Computed values

amorphous Al2O3 with 7.2 OH per nm², surface Al atom (bonded to 5 O, and to S of the adsorbate; 2.0 Å below the adsorbate-free surface's top heavy atom) beside intact adsorbed HexSH, coverage 0.45 per nm²
functional: HSE06 ΔSCF on r2SCAN+rVV10 geometries
remark: its lab check passed, but had no case like this; one small patch, and a learned potential made the glass; the surface is metastable, as it has a lower form
ΔEB(Al 2p3/2) relative to the substrate line: 0.57 eV

C_Si at the coincidence interface of tetragonal MoSi2(110) with elemental Ru(0001), one solute atom per 1.24 nm², with Ru strained 1.6% and 1.3% to fit a 7:19 surface-cell match at 4.2° rotation
functional: r²SCAN
remark: this method missed its lab check; an idealized interface, with no sites tried inside the Ru; the conductor would break within itself first
Rice-Wang strengthening energy per solute atom (positive = strengthening, negative = embrittling), solute remaining on the Ru surface: -1.30 eV
solute-induced change in work of separation, with the solute on the Ru side after fracture: -0.17 J m⁻²